Computed values

[r2SCAN on PBEsol geometries] Nb in Im-3m, Mg on Nb's site at the 1/2⟨111⟩ screw dislocation, Burgers vector 1/2⟨111⟩, line along ⟨111⟩, one defect per 8.5 Å of line (remark: this method missed its lab check in other metals): defect–dislocation interaction energy, with attraction counted as positive = 0.01 eV
[r2SCAN molecular dynamics] α-quartz SiO2(0001) (9.7 geminal silanols per nm²) with 9.7 OH per nm² replaced by F, one impact of a neutral 50 eV Ar atom, incident along the normal, aimed at a point 0.1 Å from the highest Si atom, on a line that passes 0.91 Å from F 1.3 Å above the top and 0.10 Å from Si at the top, slab at 0 K, depths below the host's highest atom, negative above it (remark: one trajectory, not a mean): E_kin of the slab at 0.8 fs = 0.00 eV, E_kin of the slab at 5 fs = 0.00 eV, E_kin of the slab at 9.2 fs = 0.03 eV, E_kin of the slab at 13.4 fs = 1.22 eV, E_kin of the slab at 19 fs = 13.84 eV, E_kin of the slab at 24.9 fs = 22.71 eV
[r2SCAN + T-matrix and Boltzmann transport] diamond-cubic germanium, substitutional tantalum, charge +1, Ta relaxed off the site, like an interstitial beside a vacancy, no free-carrier scattering, 1e20 defects/cm³ (remark: this method missed its lab check on dopants that give free carriers): average phonon-defect scattering rate at 0.5 THz due to the mass difference only = 0.026 ns⁻¹, average phonon-defect scattering rate at 1 THz due to the mass difference only = 0.59 ns⁻¹, average phonon-defect scattering rate at 1.5 THz due to the mass difference only = 7.6 ns⁻¹, average phonon-defect scattering rate at 2 THz due to the mass difference only = 55 ns⁻¹, average phonon-defect scattering rate at 3 THz due to the mass difference only = 21 ns⁻¹, average phonon-defect scattering rate at 4 THz due to the mass difference only = 8.4 ns⁻¹
[binary-encounter-Bethe (BEB) theory on Hartree-Fock orbitals with an ωB97M-V threshold] gaseous SiI(NMe2)3, name: tris(dimethylamino)iodosilane (remark: not checked against measurements): k_ion (Maxwellian electrons, k_BT = 2 eV) = 1.1e-15 m³/s, k_ion (Maxwellian electrons, k_BT = 3 eV) = 7.6e-15 m³/s, k_ion (Maxwellian electrons, k_BT = 5 eV) = 4.4e-14 m³/s
[HSE06] zinc-blende BP in F-43m, Ca on B's site (remark: not checked against measurements): emission linewidth at room temperature for hole capture by the -1 charge state = 0.25 eV
[optB86b-vdW] ZrS2-supported HfSSe layer (Se-Hf-S bottom to top) under the AbC AbC → AbC BcA sliding transition, sites lettered from the bottom, anions in capitals, strained to a common lattice (remark: not checked against measurements; sensitive to the choice of valence shells): layer–layer binding energy E_b in the AbC AbC stacking = 22.47 meV/Å², sliding barrier relative to AbC AbC stacking = 31.74 meV per unit cell, areal sliding energy barrier out of AbC AbC stacking = 2.733 meV/Å², interlayer slip barrier from AbC BcA stacking = 2.90 meV per unit cell, max. interlayer shear stress τ_max leaving AbC AbC stacking order = 504 MPa
[B3LYP-D4/C-PCM] intermediate in the aqueous cleavage of the Si-O bond of Si(OSiH3)(CH3)2-OSiH3 (a cluster model of a low-k organosilicate) by HF with H3PO4, 3 further explicit waters, etchant at 1 mol/L, its parts already together, associative path; at this point: adduct: internuclear distance of the scissile Si–O bond to the leaving group = 1.857 Å, Si–F distance to the incoming group = 1.840 Å, angle between the newly formed bond and the leaving-group bond = 172 deg
[HSE06] 4H-silicon carbide in #186, carbon–fluorine complex (C(Si)–F(C)), 4H polytype, charge 0, spin 1/2, on the hexagonal site of Si and the quasi-cubic site of C, about Cs symmetry, nucleus: Si with 4 C at 1.88 to 1.91 Å, 2.8 Å from the atom with the most spin, mean of 2 alike (remark: the isotropic part lacks core polarization): Si-29 contact hyperfine constant = -22.8 MHz, anisotropic HF interaction constant b for ²⁹Si (defined by A∥ = a + 2b) = -1.91 MHz
[HSE06] β-Ga2O3 in C2/m, Li on Ga's site next to interstitial H, charge 0, spin 1/2, on the Ga site with 4 O at a mean 1.84 Å, about C1 symmetry, nucleus: Ga with 4 O at 1.82 to 1.89 Å, 1.89 Å from the atom with the most spin (remark: the sign means little, as η is near 1): e²qQ/h for ⁶⁹Ga = -23.1 MHz, quadrupole asymmetry parameter = 0.98
[ωB97X-D3(BJ)] gas-phase proton-transfer reaction MoO(NH2)2Cl2 + NH3 → MoO(NH2)3Cl + HCl: Δ_rS(298 K, 1 bar) = -12.1 J/(mol K), vibrational zero-point term in Δ_rH = -10.4 kJ mol⁻¹
[transition-state theory on r2SCAN+rVV10] Os/Zn(0001) (single adatom) (remark: this method missed its lab check on barriers; the adatom is partly embedded, or the surface buckles under it; the prefactor is assumed, and may be tenfold off): single-path hopping rate in the most favourable direction at 25 °C = 9.2e-07 s⁻¹, single-path hopping rate in the most favourable direction at 100 °C = 0.0070 s⁻¹, single-path hopping rate in the most favourable direction at 250 °C = 200 s⁻¹, single-path hopping rate in the most favourable direction at 400 °C = 64000 s⁻¹
[r2SCAN molecular dynamics] bare rutile TiO2(110), recoil ejection of O from the surface, kick along the outward normal to the O atom, which has 2 O-Ti bonds to the surface and is outermost, 1.15 nm² cell at 0 K (remark: not checked against measurements; from the kinematics of one elastic head-on hit from behind, so not a sputtering threshold): min. He ion impact energy for threshold recoil = 13.5 eV, min. Ne ion impact energy for threshold recoil = 8.77 eV, min. Ar ion impact energy for threshold recoil = 10.6 eV, min. Kr ion impact energy for threshold recoil = 16.1 eV, min. Xe ion impact energy for threshold recoil = 22.3 eV, electron energy E_e required to produce the threshold recoil in a head-on elastic collision = 59.6 keV